Calculated properties

Compound	Case	Theory	Remark	E_ads − E_ads(clean surface), positive if weaker [eV]
SiHCl3/CoSi(100) adsorption system (Co/Si-terminated, 20.5 Co/nm² preadsorbed)	in-plane cell area 1.17 nm²	rev-vdW-DF2	this method missed its lab check on clean surfaces; it may split as it lands; a pose with a barely broken bond is lower; an adsorbed state may be short-lived; it binds differently on the clean surface	0.51
CH3CH(CH3)OH adsorbed on Ir(111) precovered with 1.9 (EtCp) per nm²	1.61 nm² cell	RPBE//rev-vdW-DF2	the same calculation in rev-vdW-DF2 missed its lab check on clean surfaces; the clean surface's cell may differ in width; it binds differently on the clean surface	0.03
Rh(MeCp)(chd) adsorbed on Rh(211) precovered with 1.7 (MeCp) per nm²	1.78 nm² cell, chd: 1,3-cyclohexadiene	optB88-vdW//rev-vdW-DF2	the same calculation in rev-vdW-DF2 missed its lab check on clean surfaces; an adsorbed state may be short-lived; an adsorbate's ring lies on the surface, and has nearly left its metal; the layer has a lower arrangement that the search missed	0.35
CH2OH(ads) on Ru(10-15) at a preadsorbed DMBD coverage of 1.2 nm⁻²	1.69 nm² cell, dmbd: 2,3-dimethylbutadiene	rev-vdW-DF2	this method missed its lab check on clean surfaces; the clean surface's cell may differ in width	0.01
CH3O(ad) on a Mo(110) slab preloaded with 2.3 C5H4Et groups per nm²	in-plane cell area 1.75 nm²	RPBE//rev-vdW-DF2	the same calculation in rev-vdW-DF2 missed its lab check on clean surfaces; the clean surface's cell may differ in width	0.78
SiHCl2 on TaSi2(10-12) with Si termination and an Br precoverage of 7.9 per nm²	in-plane cell area 1.53 nm²	r2SCAN+rVV10//rev-vdW-DF2	the same calculation in rev-vdW-DF2 missed its lab check on clean surfaces; the surface itself rearranges; the layer rearranges into a higher form than its reference, and a lower one may exist; an adsorbed state may be short-lived; the layer has a lower arrangement that the search missed; may include a further rebuilding of the surface	1.35
Al(CH3)2 adsorbed on Al/Sc-terminated Al3Sc(111) precovered with 2.5 (MeCp) per nm²	in-plane cell area 2.03 nm²	r2SCAN+rVV10//rev-vdW-DF2	the same calculation in rev-vdW-DF2 missed its lab check on clean surfaces; the surface itself rearranges; may include a further rebuilding of the surface; the clean surface's cell may differ in width	0.45